First-principles data

Task: estimate the HISS result for rhombohedral bismuth ferrite (-2% biaxial strain parallel to (11-20)).
Answer: effective mass of electrons 1.36 m_e

Task: estimate the LDA result for CuNCO (space group P2_1/m) (-1.5% biaxial strain parallel to (001)).
Answer: effective mass of electrons 1.23 m_e

Task: estimate the LDA result for KBa2BiO5 (space group Immm) (-1.5% biaxial strain in (010), no Poisson relaxation).
Answer: effective mass of electrons 0.64 m_e

Q: What does r²SCAN+D4 give for C8H4N2 (space group P21/c) (remark: doubtful)?
A: The effective mass of electrons is 2.82 m_e.